According to OFR2, tetragonal Ti₂C (I4₁/amd, no. 141) has a density of states within about 0.4 eV of the Fermi energy of 0.525 states/eV per atom.
At the HSE06 level, cubic Zn₃CuS₄ (P4̄3m, no. 215) (remark: doubtful: the average over energy may be far from the value at the Fermi level itself, and can even change the other way) shows a density of states within about 0.4 eV of the Fermi energy of 0.459 states/eV per atom.
According to PBEsol, a neutral La-site vacancy in trigonal BaLaPd₂As₂ (P3̄m1, no. 164) (simulation box of 24 atoms) has a density of states within about 0.4 eV of the Fermi energy of 0.708 states/eV per atom.
At the r2SCAN level, a neutral O interstitial in Y3Zn11 (C2/m) (28-atom cell) shows a largest host-atom relaxation distance of 0.141 angstrom.
At the r2SCAN level, Pb at the Ti position (8-fold site) in D88 Ti₅Si₃ (sublattice concentration 1/30) shows an a-axis length of 7.476 angstrom, a length of lattice vector c of 5.146 angstrom, a ⟨dNN⟩ (dopant site, 8-fold coordination) of 2.743 angstrom and a volume change per atom of 1.512 %.
At the AM05 level, tetragonal Ba₂Au₆SiGe (P4mm, no. 99) (remark: doubtful: it includes the strain energy of another functional's geometry) shows a ΔHf of -0.54 eV per atom.
According to PBEsol, a (110)-oriented cubic MgHfZn₂ surface (Fm3̄m, no. 225) (film thickness 9.1 Å) has a work function φ of 4.40 eV.
According to r2SCAN, the (100) surface of HfSi2C3 (Imm2) (4.8 Å film) has an EA of 4.21 eV.
According to HSE06, FeMnAl2 (P4/mmm) has a density of states within about 0.4 eV of the Fermi energy of 0.340 states/eV per atom, a near-EF spin polarization of -25.53 % and a highest spin magnetic moment among all atomic sites of 3.570 μB.
According to HSE06, a neutral Hf vacancy (site 1 of 3) in Hf5ZrC2N4 (P-3m1) (36-atom cell, from the pure elements) (remark: doubtful: it includes the strain energy of another functional's geometry) has a defect formation enthalpy ΔHf of 2.18 eV.
At the MS-PBEl level, hexagonal Ti₆Si₂C (P6̄2m, no. 189) shows a density of states within about 0.4 eV of the Fermi energy of 0.495 states/eV per atom and a mixing energy relative to Ti₂Si and Ti₂C in the P6̄2m structure of -75.77 meV/atom.
According to PET-OMAD-S (machine-learned potential), the (110) surface of IrRh4 (I4/m) (12.7 Å film) has a γ_surf of 2.75 J m-2.
According to HSE06, Sn substituting for Sb in Ba2SrSb2 (P-3m1) (1 in 12) has a computed width of the largest electronic gap close to EF of 0.467 eV and a computed gap between the highest occupied and lowest unoccupied levels of 0.000 eV.
According to PBEsol, Pt at the Au position (next to 6 Au, 6 La and 2 Sr) in monoclinic SrLa₅Au₆ (C2/m, no. 12) (sublattice concentration 1/18) has a density of states within about 0.4 eV of the Fermi energy of 0.829 states/eV per atom.
According to PET-MAD-S 1.6 (machine-learned potential), Al3AsSb2 (P63mc) has a lowest optical phonon frequency at Γ (imaginary shown as negative) of 34.65 cm^-1.
At the PET-OMat-S (machine-learned potential) level, Lu at the La position in triclinic LaAu₃As₂ (P1̄, no. 2) (sublattice concentration 1/4) shows an energy of substitution of 1.14 eV.
At the r2SCAN level, rhombohedral Co₆Pd (R3̄m, no. 166) shows a density of states within about 0.2 eV of the Fermi energy of 0.756 states/eV per atom, a near-EF spin polarization of -63.55 % and a highest spin magnetic moment among all atomic sites of 2.009 μB.
At the HSEsol level, rhombohedral RuPdSi₄ (R3̄m, no. 166) shows a density of states within about 0.4 eV of the Fermi energy of 0.317 states/eV per atom.
At the r2SCAN level, tetragonal TaNbW₂Ru₄Co₈ (I4mm, no. 107) shows a theoretical density of 12.60 g/cm^3, an average nearest-neighbor distance of 2.549 angstrom, an a-axis length of 5.224 angstrom, a length of lattice vector c of 14.66 angstrom, an average distance between Ta and its 12 nearest neighbours of 2.626 angstrom and an average distance between Nb and its 12 nearest neighbours of 2.625 angstrom.
According to r2SCAN+SOC, a (0001)-oriented hexagonal CoAl₃ surface (P6₃/mmc, no. 194) (film thickness 3.7 Å) has a magnetization M of 0.16 μB per atom.
According to LDA, W at the In position in chalcopyrite CuInTe₂ (10% W-doped) has a net spin magnetic moment per cell of 1.005 μB and a highest spin magnetic moment among all atomic sites of 0.664 μB.
According to WC, orthorhombic Hf₂WTiO₈ (Cmm2, no. 35) has a density of states within about 0.4 eV of the Fermi energy of 0.355 states/eV per atom, a near-EF spin polarization of 60.22 % and a highest spin magnetic moment among all atomic sites of 1.027 μB.
At the HSE06 level, Be at the Pd position in cubic PdSe₂ (sublattice concentration 1/16) shows a density of states within about 0.4 eV of the Fermi energy of 0.427 states/eV per atom.
At the r2SCAN level, the (110) surface of HfTiMoNi (F-43m) (8.8 Å film) shows a γ_surf of 2.30 J m-2.
At the r2SCAN level, a (100)-oriented orthorhombic Zr₃SiO surface (Cmcm, no. 63) (film thickness 5.2 Å) shows a density of states within about 0.2 eV of the Fermi energy of 0.560 states/eV per atom.
At the HSE06 level, a neutral Si-site vacancy in tetragonal Mg₂IrSi₂ (P4/mbm, no. 127) (simulation box of 40 atoms) shows a density of states within about 0.4 eV of the Fermi energy of 0.193 states/eV per atom.
At the PBEsol+SOC level, MnPd4Pt (C2/m) (remark: not the ground state) shows a density of states within about 0.4 eV of the Fermi energy of 1.104 states/eV per atom, a highest spin magnetic moment among all atomic sites of 3.900 μB and a largest single-atom μ_orb (magnitude) of 0.026 μB.
According to r2SCAN, In at the Nb position in delta′-NbN (P6₃/mmc, no. 194) (sublattice concentration 1/18) has an a-axis length of 2.981 angstrom, a length of lattice vector c of 5.601 angstrom, a ⟨dNN⟩ (dopant site, 6-fold coordination) of 2.314 angstrom and a volume change per atom of 1.118 %.
At the AM05 level, a neutral C-site vacancy (next to 3 Mo and 1 Si) in hexagonal MoSi₂C₃ (P6₃mc, no. 186) (48-site supercell, all Δμ = 0 relative to the elemental phases) (remark: doubtful: it includes the strain energy of another functional's geometry) shows a defect formation enthalpy ΔHf of 0.97 eV.
At the PBEsol level, Bi at the Sn position (next to 1 Ge and 3 Sn) in hexagonal Sn₂GeSi (P6₃mc, no. 186) (sublattice concentration 1/16) shows a density of states within about 0.4 eV of the Fermi energy of 0.299 states/eV per atom.
At the PET-OMat-S (machine-learned potential) level, tetragonal Hf₂AgZn₂ (P4/mbm, no. 127) shows a VRH shear modulus G of 57.31 GPa, a Hill-averaged Young's modulus of 146.1 GPa, a C11 of 176.0 GPa, a C12 of 91.02 GPa, a C13 of 73.38 GPa and a C33 of 152.8 GPa.
According to vdW-DF-cx, a neutral Cu vacancy in AgCu2Al4 (R-3m) (28-atom cell) has a density of states within about 0.4 eV of the Fermi energy of 0.308 states/eV per atom.